{"formula": "calcium tetraborate", "sg": "Pmn21", "xc": "DFT (r2SCAN)", "minimum boron–oxygen bond distance d_min [Å]": 1.42, "minimum calcium–oxygen bond distance d_min [Å]": 2.42}
{"formula": "Ta5Ge3", "sg": "I4/mcm", "xc": "DFT (r2SCAN)", "closest Ge–Ge contact distance [Å]": 2.58, "closest Ta–Ta contact distance [Å]": 2.58, "minimum tantalum–germanium bond distance d_min [Å]": 2.68}